DFT results

transition-state theory on r2SCAN+rVV10 gives the reaction Mo(PhEt)(PhEt·H)* + H2 → MoH(PhEt)* + PhEt·H2 on amorphous SiO2 with 4.1 OH per nm², carrying the product of O-H* + Mo(PhEt)2 → O-Mo(PhEt)(PhEt·H)* (1.45 nm² cell, gas at 10 Pa) (remark: not checked against measurements; a lower path may exist; one patch of a glass that a learned potential made; the precursor's own reaction is doubtful; the slab has a lower form; with estimated vibrations) an Arrhenius activation energy of the reaction from the adsorbed state at 250 °C of 0.85 eV, a log10 of the pre-exponential factor for the reaction from the adsorbed state in s⁻¹ at 250 °C of 11.2, a log10 of the rate constant from the adsorbed state in s⁻¹ at 250 °C of 3.1, a log10 of the rate constant of the reverse reaction in s⁻¹ at 250 °C of 10.3 and a decadic logarithm of the reaction probability per incident molecule at 250 °C of -13.9.

transition-state theory on HSE06-D3(BJ)//r2SCAN+rVV10 gives the reaction [C2H5S]* + MoO2Cl2 → Cl* + [C2H5S]MoO2Cl at a full inhibitor layer of ethanethiol (bound by EtSH + OH* → C2H5S* + H2O; 4.5 per nm²) on amorphous Al2O3 with 7.2 OH per nm² (1.11 nm² cell, gas at 10 Pa) (remark: not checked against measurements; one patch of a glass that a learned potential made; the slab has a lower form; with estimated vibrations) an Arrhenius activation energy of the reaction from the adsorbed state at 400 °C of 0.58 eV, a log10 of the rate constant from the adsorbed state in s⁻¹ at 400 °C of 8.9, a log10 of the rate constant of the reverse reaction in s⁻¹ at 400 °C of 7.8, a decadic logarithm of the rate constant for release of the gaseous product from the surface in s⁻¹ at 400 °C of 12.7 and a decadic logarithm of the reaction probability per incident molecule at 400 °C of -2.1.

transition-state theory on r2SCAN+rVV10 gives the reaction [C2H2N3]* + Mo(CO)6 → [C2H2N3]Mo(CO)5* + CO at a full inhibitor layer of 1,2,4-triazole (bound by triazole + NH2* → C2H2N3* + NH3; 3.4 per nm²) on amorphous Si3N4 with surface densities of 4.3 NH2 and 4.3 NH per nm² (1.16 nm² cell, gas at 10 Pa) (remark: not checked against measurements; its edge-sharing tetrahedra may be unusually reactive; one patch of a glass that a learned potential made; the slab has a lower form; with estimated vibrations) an Arrhenius activation energy of the reaction from the adsorbed state at 250 °C of 1.28 eV, a log10 of the pre-exponential factor for the reaction from the adsorbed state in s⁻¹ at 250 °C of 13.0, a log10 of the rate constant from the adsorbed state in s⁻¹ at 250 °C of 0.7, a log10 of the rate constant of the reverse reaction in s⁻¹ at 250 °C of 6.4 and a decadic logarithm of the reaction probability per incident molecule at 250 °C of -10.5.

transition-state theory on rev-vdW-DF2//r2SCAN+rVV10 predicts that the reaction HfCp(NMe2)3 → C11H22HfN3* + H* (by C-H scission; HfCp(NMe2)3 = (cyclopentadienyl)tris(dimethylamido)hafnium) at a full inhibitor layer of isopropanol (bound by iPrOH → C3H7O* + ½ H2; 3.8 per nm²) on bare ruthenium(0001) (1.57 nm² cell, gas at 10 Pa) (remark: not checked against measurements; the inhibitors move aside, over an unknown barrier; with estimated vibrations) has an Arrhenius activation energy of the reaction from the adsorbed state at 250 °C of 1.15 eV, a log10 of the rate constant from the adsorbed state in s⁻¹ at 250 °C of -2.8, a log10 of the rate constant of the reverse reaction in s⁻¹ at 250 °C of 6.7 and a decadic logarithm of the reaction probability per incident molecule at 250 °C of -17.7.